Simulation summary

AlN (P63mc), Y on Al's site at the threading screw (c-type) dislocation, Burgers vector [0001], line along [0001], lowest core structure found, one defect per 10.0 Å of line by DFT (r2SCAN) -> shortest bond length of Y at the dislocation core in the 0 charge state 2.34 Å, net atomic charge of Y at the dislocation core from Löwdin population analysis, charge state 0 1.22 e, lowest-energy site to core center distance (q = 0) 1.8 Å, excess Voronoi cell volume in the defect-free core at its preferred segregation site (charge state 0) 18.8 %